compound, symmetry, system, theory, result
SnGeSb4Te8, P-1, "Va_Sb^× (site 1 of 2), pure-element reservoirs, 28-atom supercell", MACE-MPA-0 (machine-learned potential), formation energy 0.39 eV
Fe2Ni3, Immm, -, WC, density of states within about 0.4 eV of the Fermi level 0.944 states/eV per atom; spin polarisation near the Fermi level -49.15 %; largest spin moment on one atom 2.687 μB